Computed values

Task: estimate the transition-state theory on rev-vdW-DF2//r²SCAN+rVV10 (no better than guessing on published processes) result for the initial uptake of bis(2,4-dimethylpentadienyl)ruthenium after the inhibitor bis(dimethylamino)dimethylsilane (100 Pa; a full layer wherever it stays) on pristine Ru(0001) compared to a-SiO2 with a surface OH density of 4.1 per nm² (p_precursor = 10 Pa) (remark: this method missed its lab check on sticking probabilities; first steps on ideal surfaces, not a film's selectivity; one patch of a glass that a learned potential made; the slab has a lower form; this approach missed its lab check on selectivity; uptake on Ru(0001) may be too high; uptake on SiO2 is rough).
Answer: log10 of the ratio of the uptake rate on Ru(0001) to that on SiO2 at 150 °C -2.4 and log10 of the ratio of the uptake rate on Ru(0001) to that on SiO2 at 250 °C -2.2